{"compound": "orthorhombic Hf₄Ti₂SiGe₃", "space_group": "Amm2, No. 38", "method": "DFT (LDA)", "remark": "doubtful: it includes the strain energy of another functional's geometry", "formation energy [eV per atom]": -0.78}
{"compound": "VRuAg2", "space_group": "P4/nmm", "system": "(100) surface, 8.8 Å film", "method": "rev-vdW-DF2", "work function [eV]": 4.49}
{"compound": "orthorhombic BaMgO₂", "space_group": "Pnma, No. 62", "system": "(001) surface, 6.0 Å thick film", "method": "DFT-r2SCAN", "surface energy [J/m²]": 0.88}
{"compound": "hexagonal Y₆MnAs₂", "space_group": "P6̄2m, No. 189", "system": "(101̄0) surface, 13.5 Å thick film", "method": "PBEsol+DMFT", "calculated band gap [eV]": 0.00}
{"compound": "tetragonal NiAu₂Zn", "space_group": "P4mm, No. 99", "system": "(110) surface, 4.0 Å thick film", "method": "DFT-PBEsol", "remark": "doubtful", "density of states within about 0.2 eV of the Fermi level [states/eV per atom]": 0.573}
{"compound": "monoclinic FeTa₂O₆", "space_group": "C2/m, No. 12", "system": "(010) surface, 7.5 Å thick film", "method": "r2SCAN+rVV10", "largest spin moment on one atom [μB]": 3.516}
{"compound": "triclinic Pb₇SnSe₈", "space_group": "P1̄, No. 2", "system": "neutral selenium vacancy defect (Vac_Se) (site 2 of 4), pure-element reservoirs, 32-atom supercell", "method": "MACE-MPA-0 (machine-learned potential)", "formation energy [eV]": 1.78}
{"compound": "rhombohedral Sr₂PtAl", "space_group": "R3m, No. 160", "system": "(112̄0) surface, 8.7 Å thick film", "method": "DFT-PBEsol", "work function [eV]": 3.06}
{"compound": "tetragonal V₂MoSi", "space_group": "P4₂/mmc, No. 131", "method": "DFT (LDA)", "remark": "doubtful: the average over energy may be far from the value at the Fermi level itself, and can even change the other way", "density of states within about 0.4 eV of the Fermi level [states/eV per atom]": 0.831}
{"compound": "rhombohedral BaCu", "space_group": "R3̄m, No. 166", "system": "neutral barium vacancy defect (Vac_Ba), 28-atom supercell, Ba-rich conditions", "method": "DFT-HSE06", "remark": "doubtful: it includes the strain energy of another functional's geometry", "formation energy [eV]": 1.73}
{"compound": "cubic Cs₂LuAgCl₆", "space_group": "Fm3̄m, No. 225", "system": "neutral cesium-on-silver antisite defect (Cs_Ag), pure-element reservoirs, 40-atom supercell", "method": "DFT-HSE06", "remark": "doubtful: it includes the strain energy of another functional's geometry", "formation energy [eV]": -1.46}
{"compound": "tetragonal MnCu₄S₅", "space_group": "I4̄, No. 82", "method": "DFT-PBEsol", "density of states within about 0.2 eV of the Fermi level [states/eV per atom]": 0.448, "spin polarisation near the Fermi level [%]": 38.15, "shear modulus (Hill average) [GPa]": 23.83, "Young's modulus (Hill average) [GPa]": 66.01, "elastic constant C11 [GPa]": 123.0, "elastic constant C12 [GPa]": 78.76}